- Nb2In in P21/m: optB86b-vdW (remark: doubtful: the average over energy may be far from the value at the Fermi level itself, and can even change the other way) electronic density of states near the Fermi level (within about 0.4 eV) 0.729 states/eV per atom
- Cd$_{2}$SnZn$_{2}$Te$_{5}$ in Cm, #8, neutral Te monovacancy (next to 3 Cd and 1 Zn), 30-atom simulation cell: HSE computed largest spacing between adjacent energy levels near the Fermi level 1.136 eV, computed energy gap between occupied and unoccupied states 1.136 eV
- MnCoGa2 in P4/mmm, Ni substituting for Co, 1 in 8: BEEF-vdW electronic density of states near the Fermi level (within about 0.4 eV) 0.532 states/eV per atom, spin polarization near E$_{F}$ -17.85 %, net μ$_{spin}$ per cell 19.41 Bohr magnetons, maximum atom-resolved spin moment 2.754 Bohr magnetons
- Ba$_{2}$ZrGeO$_{6}$ in Fm$\bar{3}$m, #225, Ti substitutional on Ge, on 1 of 4 sublattice sites: r²SCAN computed largest spacing between adjacent energy levels near the Fermi level 3.313 eV, computed energy gap between occupied and unoccupied states 3.313 eV
- BaSb$_{3}$ in C2/m, #12, P substitutional on Sb (3-fold site), on 1 of 24 sublattice sites: r²SCAN unit-cell edge length a 10.91 Å, b 8.610 Å, unit-cell edge length c 6.539 Å, doped-site bond distance d$_{avg}$, averaged over the 3 nearest neighbours 2.574 Å, ΔV$_{atom}$/V$_{atom}$ -1.075 %
- Ti$_{3}$Pd$_{4}$ in I4/mmm, #139: GGA-PBEsol formation energy from the elements -0.58 eV/atom
- ScCo4Sb2 in P42/mnm, Nb substituting for Sc, 1 in 4: GGA-PBEsol electronic density of states near the Fermi level (within about 0.4 eV) 1.245 states/eV per atom, spin polarization near E$_{F}$ -21.42 %, net μ$_{spin}$ per cell 10.4 Bohr magnetons, maximum atom-resolved spin moment 0.698 Bohr magnetons
- TaCo$_{6}$Ge$_{6}$ in P6/mmm, #191, (10$\bar{1}$1) surface plane, 3.7 Å thick: r²SCAN surface energy γ 1.53 J m⁻²
- AuIn$_{2}$Sn$_{2}$Sb in R$\bar{3}$m, #166, neutral Sn interstitial, 24-atom simulation cell: HISS (remark: doubtful: the cells may differ in a second way, such as a distortion that only some of them made, so their differences needn't come from the stated change) electronic density of states near the Fermi level (within about 0.4 eV) 0.359 states/eV per atom
- ordered GeS$_{0.5}$Se$_{0.5}$ in P2$_{1}$/c, #14, two-dimensional (2D) nanosheet, N = 2 layers: HSE12 E$_{vac}$ − E$_{CBM}$ 3.17 eV
- HAlSO$_{5}$ in C2/c, #15: HSE computed largest spacing between adjacent energy levels near the Fermi level 7.929 eV, computed energy gap between occupied and unoccupied states 7.929 eV
- CsClF in I4/mmm, #139, (110) surface plane, 6.0 Å thick: SOGGA ionisation energy 5.80 eV
- Li$_{2}$NiO$_{6}$I in R3, #146, neutral Li antisite on the I site, 40-atom simulation cell, with respect to the elemental phases: GGA-PBEsol defect formation energy 2.37 eV
- ordered In$_{0.625}$Ga$_{0.375}$P$_{0.5}$As$_{0.5}$ in Cm, #8, neutral Ga antisite on the In site (site 2 of 5), 32-atom simulation cell: r²SCAN mean radial shift ⟨Δr⟩ of the defect's first neighbours (negative if inward) -0.131 Å, maximum atomic displacement in the host lattice 0.177 Å
- SnNi$_{2}$Se$_{3}$ in P$\bar{3}$m1, #164: SevenNet-l3i5 (machine-learned potential) c$_{44}$ 8.62 GPa, Poisson's ratio (Voigt–Reuss–Hill average) 0.332, longitudinal wave velocity of the polycrystalline aggregate 2.824 km s⁻¹, speed of sound (shear waves, polycrystal) 1.416 km s⁻¹, elastic-constant Debye temperature T$_{D}$ 173.0 K
- Ti$_{2}$NiPd$_{3}$Si$_{2}$Ge$_{2}$ in C2, #5: PET-OMat-S (machine-learned potential) mean atomic volume 15.4 Å³/atom
- Ti3CN2 in P4/nmm, neutral C vacancy, 48-atom cell, from the pure elements: PET-MAD-S 1.6 (machine-learned potential) defect formation energy 1.08 eV
- Cd4FeOSe4 in I-4: LDA electronic density of states near the Fermi level (within about 0.4 eV) 0.345 states/eV per atom, spin polarization near E$_{F}$ -96.08 %, maximum atom-resolved spin moment 3.416 Bohr magnetons
- Zn$_{2}$In$_{3}$ in P6$_{3}$/mmc, #194, Al substitutional on In (10-fold site), on 1 of 18 sublattice sites: LDA electronic density of states near the Fermi level (within about 0.4 eV) 0.369 states/eV per atom
- ordered Ta$_{0.25}$Nb$_{0.75}$AsSe in C2, #5: PET-OMat-S (machine-learned potential) (remark: doubtful: the cell and its end members may not have kept one structure) alloy formation enthalpy from the Immm parent compounds TaAsSe and NbAsSe -0.897 meV per atom
- ordered CaMgSi$_{0.5}$Ge$_{0.5}$ in Imma, #74: r²SCAN formation energy from the elements -0.56 eV/atom
- TaPdZn$_{2}$ in P4/mmm, #123, (110) surface plane, 6.1 Å thick: HSE computed bandgap 0.00 eV
- MgY3Zn4 in R-3m, neutral Y-on-Mg antisite, 32-atom cell: r²SCAN mean radial shift ⟨Δr⟩ of the defect's first neighbours (negative if inward) 0.048 Å, maximum atomic displacement in the host lattice 0.069 Å
- PbGeP$_{2}$O$_{8}$ in C2/c, #15, neutral P antisite on the Ge site, 48-atom simulation cell, with respect to the elemental phases: MACE-MPA-0 (machine-learned potential) defect formation energy 0.97 eV